Simulation summary

A Ga atom (bonded to 4 O; 1.99 Å from the defect) at an O vacancy (charge +2; the missing O was bonded to 1 In and 2 Ga; nearest metals Ga at 1.9 Å, Ga at 2.0 Å, In at 2.6 Å, In at 3.0 Å and Zn at 3.5 Å) in amorphous InGaZnO4 of low density (5.24 g/cm³) was studied in DFT-r2SCAN (remark: such values missed their lab check; a learned potential made the glass), where its quadrupole coupling C_Q of ⁷¹Ga equals 20.7 MHz and its field-gradient asymmetry η equals 0.48.